DFT results

PBEsol+DMFT predicts that Hf$_3$TiCN$_3$ [P4mm] has a largest lasting magnetic moment of any d shell in the paramagnetic regime of 0.123 μB, a maximum instantaneous local moment of a d shell of 1.453 μB and a quasiparticle mass enhancement 1/Z of 1.089.